Computed values

With r²SCAN, we obtain for Mo2ZrN4 (space group P-31m) a total magnetic moment per atom of 0.0 μB/atom.